When Ga1 N1 Sc3 [Pm3̄m] is calculated with DFT (r2SCAN), the crystallographic density Dx is 4.35 g/cm³, the decomposition energy ΔEd (compound minus competing phases) is -83 meV/atom, the E_coh per atom is 5.23 eV/atom and the electronic density of states at the Fermi level N(EF) is 0.44 per eV per atom.

When MoO3 (orthorhombic, Pnma) is measured, the density is 4.69 g/cm³. We ran r²SCAN+U on β′-molybdic oxide and found that its crystallographic density Dx is 4.47 g/cm³ and its decomposition energy ΔEd (compound minus competing phases) is -37 meV/atom.

When As3 Ba3 In1 [Pnma] is calculated with r²SCAN+rVV10, the crystallographic density Dx is 5.36 g/cm³, the decomposition energy ΔEd (compound minus competing phases) is -36 meV/atom and the E_coh per atom is 3.88 eV/atom.

We ran vdW-DF-cx on Rb2Te2 [Pbam] and found that its crystallographic density Dx is 4.65 g/cm³ and its decomposition energy ΔEd (compound minus competing phases) is -9 meV/atom.

When Mo5 Ti1 [C2/m] is calculated with r²SCAN+D4, the crystallographic density Dx is 9.42 g/cm³, the decomposition energy ΔEd (compound minus competing phases) is 2 meV/atom and the electronic density of states at the Fermi level N(EF) is 0.53 per eV per atom.

We ran DFT (r2SCAN) on Ag2GaAlTe4 [I-4] and found that its crystallographic density Dx is 5.56 g/cm³, its decomposition energy ΔEd (compound minus competing phases) is 1 meV/atom and its E_coh per atom is 3.04 eV/atom.

We ran DFT (r2SCAN) on Ge3 Te4 [R3m] and found that its crystallographic density Dx is 5.52 g/cm³, its decomposition energy ΔEd (compound minus competing phases) is 80 meV/atom, its E_coh per atom is 2.94 eV/atom and its electronic density of states at the Fermi level N(EF) is 0.36 per eV per atom.

When Ag2RuF6 [C2/m] is calculated with DFT (r2SCAN), the crystallographic density Dx is 5.40 g/cm³, the decomposition energy ΔEd (compound minus competing phases) is -22 meV/atom and the E_coh per atom is 3.59 eV/atom.

We ran DFT (r2SCAN) on WMo2NiB3 [Cmcm] and found that its crystallographic density Dx is 10.80 g/cm³, its decomposition energy ΔEd (compound minus competing phases) is 1 meV/atom, its E_coh per atom is 6.56 eV/atom and its electronic density of states at the Fermi level N(EF) is 0.33 per eV per atom.

When Ag2 Mg1 S4 Si1 [I4̄2m] is calculated with DFT (r2SCAN), the crystallographic density Dx is 3.80 g/cm³, the decomposition energy ΔEd (compound minus competing phases) is 29 meV/atom and the E_coh per atom is 3.75 eV/atom.

When Fe1 O6 Pt1 Sb1 [P3̄1c] is calculated with r²SCAN+U, the crystallographic density Dx is 7.86 g/cm³ and the decomposition energy ΔEd (compound minus competing phases) is 64 meV/atom.

We ran r²SCAN+rVV10 on Bi2 Sc3 Te1 [C2/m] and found that its crystallographic density Dx is 7.16 g/cm³, its decomposition energy ΔEd (compound minus competing phases) is 19 meV/atom, its E_coh per atom is 4.37 eV/atom and its electronic density of states at the Fermi level N(EF) is 0.40 per eV per atom.